Simulation summary

compound; space group; case; method; remark; work function φ [eV]; experiment
(10-10) UIrAl surface; P-62m; 5.9 Å thick; r²SCAN; -; 3.03; -
Sn2Te3; Pnma; atomically thin sheet, 2-layer-thick film; SCAN; -; 4.95; -
(11-20) ordered Ba0.5Sr0.5F surface; R-3m; 11.0 Å thick; r²SCAN+SOC; -; 2.17; -
Au2SnBi; Pmmn; (100) surface, 8.8 Å film; HISS+SOC; -; 4.46; -
MgSc2Au2; P4/mbm; (100) surface, 7.6 Å film; r²SCAN; -; 3.73; -
(001) Sc4FeTe surface; C2/c; 5.1 Å thick; optPBE-vdW; -; 3.41; -
(110) Li2MgIn surface; Fm-3m; 9.4 Å thick; rMS-RPBEl; -; 3.51; -
HfPdIn; P-62m; (10-10) surface, 6.6 Å film; DFT-LDA; -; 4.09; -
(100) BaRu2O6 surface; Pbam; 9.0 Å thick; GGA-PBEsol; -; 4.69; -
(100) ZrInAl2 surface; I-4m2; 4.0 Å thick; GGA-PBEsol; -; 4.10; -
HfZr2C3; -; (10-10) slab, film thickness ~11 Å, {211}-oriented with respect to the parent cubic axes, B in place of the outermost C; GGA-PBEsol; -; 3.92; -
Ti3Cu2Al4; C2/m; (001) surface, 6.8 Å film; GGA-PBEsol; -; 4.30; -
SiC; Amm2; (010) surface, 6.3 Å film; r²SCAN+rVV10; -; 4.56; SiC (4H, P63mc): work function 4.5 eV
Ni5Al; -; (010) film, about 11 Å thick ({110} on the underlying cubic axes); HSE; doubtful; 4.20; -
BaRh2Ge2; I4/mmm; (101) surface, 7.9 Å film; DFT-LDA; -; 4.16; -
Ti2PS2; R-3m; atomically thin sheet, 3-layer-thick film; r²SCAN; -; 5.70; -
(110) ordered Hf2.5Zr0.5Co2 surface; P4/mmm; 4.4 Å thick; r²SCAN; -; 3.85; -
(10-11) AlB2-type YB2 surface; -; 20.5 Å thick; HSE; -; 3.21; -
Ir8Rh; -; (100) slab, film thickness ~8 Å, {110}-oriented with respect to the parent cubic axes, Co in place of the outermost Ir; MS1; -; 4.54; -
(110) AuSn surface; P4/mmm; 4.9 Å thick; GGA-PBEsol; doubtful; 4.40; -
Ba2Au5Ga; -; (100) film, about 10 Å thick (on the ordered crystal's own axes), with Zn for the outermost Au; r²SCAN; -; 3.52; -
Fe4Ni5; -; (100) slab, film thickness ~11 Å, {110}-oriented with respect to the parent cubic axes, Mn in place of the outermost Fe; GGA-PBEsol; -; 4.39; -
(110) Mg5Hf3 surface; P4/mmm; 4.4 Å thick; GGA-PBEsol; -; 3.57; -
(11-20) CoCuSn4 surface; R-3m; 6.6 Å thick; DFT-LDA; -; 4.61; -